According to hybrid DFT (HSE06), monoclinic ZrV$_{3}$Co$_{4}$Ge$_{4}$ (space group No. 6) has a calculated E$_{g}$ of 0.00 eV.